According to r²SCAN, PrFe4As12 (Im-3) has a TC (4f magnetic moments excluded) of 44 K, a mean-field ordering temperature excluding 4f moments of 48 K, a Curie-Weiss temperature ΘCW (4f moments not included) of 48 K and a spin wave (SW) bandwidth WSW of 159 meV.
According to r²SCAN, monoclinic ErNiO3 has a TC (4f magnetic moments excluded) of 204 K, a Curie-Weiss temperature ΘCW (4f moments not included) of -14 K, a spin-wave stiffness coefficient of 233 meV Å² and a micromagnetic exchange constant of 1.8 pJ/m.